- SmNiSi3 (I4mm): r2SCAN meta-GGA modulus of rigidity 70 GPa, Young's modulus E 176 GPa
- Sc3Ga5O12 (Ia-3d, cubic), manganese dopant on a scandium site (Mn(Sc)): r²SCAN, against HSE06's band edges donor level below the CBM 3.91 eV, energy of the defect's acceptor level (E_VBM = 0) 2.28 eV, min(ET − EV, EC − ET) for the deepest defect level 2.28 eV
- InAsTe3 (P21/m, monoclinic): r²SCAN+rVV10 mean atomic volume 30.2 Å3/atom
- Cu3AsO4 (I-42m, tetragonal): r2SCAN meta-GGA calculated density 5.71 g/cm^3, energy above the convex hull of competing phases 157 meV per atom, E_coh per atom 3.96 eV/atom, density of states at the Fermi level 0.25 per eV per atom